With optB86b-vdW, we obtain for Ni10AlGaAs2 (I4/mmm, No. 139) (remark: doubtful: the average over energy may be far from the value at the Fermi level itself, and can even change the other way) a density of states within about 0.4 eV of the Fermi level of 0.413 states/eV per atom.
With DFT (PBEsol), we obtain for Co2PtAl4 (R3m, No. 160) (R3m ordered phase, 75% dissimilar pairs) a density of states within about 0.4 eV of the Fermi level of 0.454 states/eV per atom and an energy relative to the R-3m order with 100% unlike pairs of -18.60 meV/atom.
Calculations on Bi2SbTe4 (Imma) with MS-PBEl yield a density of states within about 0.4 eV of the Fermi level of 0.371 states/eV per atom.
With r2SCAN meta-GGA, we obtain for Zr4MoGa3 (I4/mcm, No. 140) a density of states within about 0.4 eV of the Fermi level of 0.865 states/eV per atom.
Calculations on In6AlN3As4 (R3m, No. 160) with rMS-RPBEl yield a density of states within about 0.4 eV of the Fermi level of 0.328 states/eV per atom.
Calculations on CuAsN2 (C2) with WC yield a density of states within about 0.4 eV of the Fermi level of 0.426 states/eV per atom.
Calculations on CrTa4ZrB6 (P2/m) with r2SCAN meta-GGA yield a density of states within about 0.4 eV of the Fermi level of 0.265 states/eV per atom, a shear modulus (Hill average) of 148.9 GPa, a Young's modulus (Hill average) of 369.5 GPa, a Poisson's ratio (Hill average) of 0.241, a longitudinal speed of sound in a polycrystal of 6.346 km/s and a transverse speed of sound in a polycrystal of 3.707 km/s.
Calculations on Ti6NbAl5 (P2/m) (at 4 GPa) with BLYP yield a density of states within about 0.4 eV of the Fermi level of 0.830 states/eV per atom.
Calculations on TaNb2MoS8 (P-6m2, No. 187) (uniaxial [1-100] strain of +4.5%) with r2SCAN+D3(BJ) yield a density of states within about 0.4 eV of the Fermi level of 0.509 states/eV per atom, an energy relative to the unstrained cell of 19.50 meV/atom and a uniaxial stress, positive in tension of 7.384 GPa.
With HSE06+D3(BJ), we obtain for TaSn3S8 (P-3m1) (-0.5% biaxial strain in the (0001) plane) a density of states within about 0.4 eV of the Fermi level of 0.124 states/eV per atom.
Calculations on AgCu2MnSe4 (Fmm2, No. 42) with DFT (PBEsol) yield a density of states within about 0.4 eV of the Fermi level of 0.529 states/eV per atom, a spin polarisation near the Fermi level of 45.05 % and a largest spin moment on one atom of 2.577 μB.
Calculations on La2Cu2O5 (Pbam, No. 55) with BEEF-vdW yield a density of states within about 0.4 eV of the Fermi level of 0.247 states/eV per atom.
With r2SCAN meta-GGA, we obtain for Sc3As2Se (P63/mmc, No. 194) (uniaxial [0001] strain of -1.5%) a density of states within about 0.4 eV of the Fermi level of 0.306 states/eV per atom, an energy relative to the unstrained cell of 1.963 meV/atom and a uniaxial stress, positive in tension of -2.002 GPa.
Calculations on AlB2-type yttrium diboride with DFT (PBEsol) yield a density of states within about 0.4 eV of the Fermi level of 0.353 states/eV per atom, a shear modulus (Hill average) of 161.3 GPa, a Young's modulus (Hill average) of 369.3 GPa, an elastic constant C11 of 383.7 GPa, an elastic constant C12 of 47.03 GPa and an elastic constant C13 of 86.72 GPa.
Calculations on Ga3Al4N3As4 (Imm2, No. 44) with OFR2 yield a density of states within about 0.4 eV of the Fermi level of 0.119 states/eV per atom.
Calculations on Cu3Ag6In2 (C2/m, No. 12) (in the Au3Ag6In2 lattice) with DFT (PBEsol) yield a density of states within about 0.4 eV of the Fermi level of 0.300 states/eV per atom.
With optB86b-vdW, we obtain for WGe2 (Pnma) a density of states within about 0.4 eV of the Fermi level of 0.142 states/eV per atom.
Calculations on Sb3Se3O (P63/m, No. 176) (in the Bi3Se3O lattice) with WC (remark: doubtful) yield a density of states within about 0.4 eV of the Fermi level of 0.276 states/eV per atom.
With r2SCAN+D3(BJ), we obtain for C12Br8N4S2 (C2/m, No. 12) a density of states within about 0.4 eV of the Fermi level of 0.244 states/eV per atom.
Calculations on NpAlGa (P6/mmm) (+3.6% biaxial strain in the (0001) plane, other dimensions held) with PBEsol+SOC yield a density of states within about 0.4 eV of the Fermi level of 1.350 states/eV per atom, a largest spin moment on one atom of 3.397 μB and a largest orbital moment on one atom, in size of 2.644 μB.
Calculations on Fe2NiPtGe8 (Immm, No. 71) with DFT (PBEsol) yield a density of states within about 0.4 eV of the Fermi level of 0.385 states/eV per atom, a spin polarisation near the Fermi level of 0.12 % and a largest spin moment on one atom of 0.882 μB.
Calculations on Co2Pt3Pd2 (C2/m, No. 12) (without spin polarization) with r2SCAN meta-GGA yield a density of states within about 0.4 eV of the Fermi level of 1.861 states/eV per atom.
With DFT (PBEsol), we obtain for Ti3Co13 (P-6m2, No. 187) (P = 8 GPa) a density of states within about 0.4 eV of the Fermi level of 1.158 states/eV per atom, a spin polarisation near the Fermi level of -30.88 % and a largest spin moment on one atom of 1.467 μB.
Calculations on ordered InAs0.375Sb0.625 (C222, No. 21) with optB88-vdW yield a density of states within about 0.4 eV of the Fermi level of 0.425 states/eV per atom.
With rev-vdW-DF2, we obtain for TaWS2Te2 (P3m1, No. 156) (remark: doubtful: the average over energy may be far from the value at the Fermi level itself, and can even change the other way) a density of states within about 0.4 eV of the Fermi level of 0.512 states/eV per atom.
Calculations on V7Ga2O6 (C2/m, No. 12) with HSE06 hybrid DFT (remark: doubtful: a missing or small moment may come from starting with too little spin, or none) yield a density of states within about 0.4 eV of the Fermi level of 0.363 states/eV per atom.
Calculations on TaPt6Pb (Amm2) (+1% biaxial strain in the (100) plane) with DFT (PBEsol) yield a density of states within about 0.4 eV of the Fermi level of 0.527 states/eV per atom, an energy relative to the unstrained cell of 2.420 meV/atom and a mean in-plane stress, positive in tension of 2.333 GPa.
Calculations on Ba3SrTa4Ir4 (I4mm, No. 107) with r2SCAN meta-GGA yield a density of states within about 0.4 eV of the Fermi level of 0.818 states/eV per atom.
Calculations on LaMnSiN (P4/nmm, No. 129) (moments aligned ferromagnetically) with HSE06 hybrid DFT yield a density of states within about 0.4 eV of the Fermi level of 0.328 states/eV per atom, a spin polarisation near the Fermi level of -17.05 % and a largest spin moment on one atom of 3.087 μB.
Calculations on HfCrAl6 (P4/mmm, No. 123) (ferromagnetic alignment) with SOGGA yield a density of states within about 0.4 eV of the Fermi level of 0.429 states/eV per atom, a spin polarisation near the Fermi level of 6.09 % and a largest spin moment on one atom of 1.876 μB.
With DFT-LDA, we obtain for ZrB2C (R-3m, No. 166) (in the UB2C lattice) a density of states within about 0.4 eV of the Fermi level of 0.309 states/eV per atom.
With WC, we obtain for AgCuIn (P-6m2, No. 187) a density of states within about 0.4 eV of the Fermi level of 0.245 states/eV per atom.